Simulation summary

Task: estimate the LDA (VWN) result for Ta4AlW5 (space group P4/mmm).
Answer: near-Fermi-level density of states (DOS, window half-width ≈ 0.2 eV) 0.726 states/eV per atom